Calculated properties

HSE06 (partly with r2SCAN force constants) + T-matrix and Boltzmann transport run on bixbyite In2O3 (space group Ia-3), boron interstitial (B_i), charge +3, no free-carrier scattering, 1e20 defects/cm³ (remark: the same calculation in r2SCAN missed its lab check on dopants that give free carriers; the defect's scattering is probably a little low) finished: κL (300 K, massless defect, IFC perturbation only) = 9.47 W/(m·K)